Ba$_2$SrCa$_7$Zn$_2$ (I4mm, #107) by PET-OMat-S (machine-learned potential) => bulk modulus B 17 GPa
Hf$_2$Ti$_2$CN$_3$ (Cmmm, #65) by MACE-MPA-0 (machine-learned potential) => bulk modulus B 273 GPa
Ag2CuAl3 (Pm) by GGA-PBEsol => bulk modulus B 108 GPa
CuSbSe (Pmn2$_1$, #31) by PET-OMat-S (machine-learned potential) => bulk modulus B 65 GPa
Al$_3$PO$_7$ (R3m, #160) by PET-OMat-S (machine-learned potential) => bulk modulus B 170 GPa
BiSbSiO$_5$ (Cm, #8) by MACE-MPA-0+D3(BJ) (machine-learned potential) => bulk modulus B 61 GPa
Sc$_4$TiVCo$_6$ (C2/m, #12) by PET-OMat-S (machine-learned potential) => bulk modulus B 127 GPa
InGaAlSb3 (Cm) by GGA-PBEsol => bulk modulus B 49 GPa
RuIr$_7$ (Fm$\bar{3}$m, #225) by GGA-PBEsol => bulk modulus B 383 GPa
ZrTaSn$_2$S$_8$ (C2/m, #12) by PET-MAD-S 1.6 (machine-learned potential) => bulk modulus B 40 GPa
Ca$_3$STe$_2$ (P$\bar{3}$m1, #164) by GGA-PBEsol => bulk modulus B 46 GPa
SrEuCu$_2$As$_2$ (P$\bar{3}$m1, #164) by PET-OMat-S (machine-learned potential) => bulk modulus B 59 GPa